ordered YGa2.5Al0.5 [No. 139]
functional: r²SCAN
resistivity times mean free path along worst axis: 10.8 ×10⁻¹⁶ Ω m²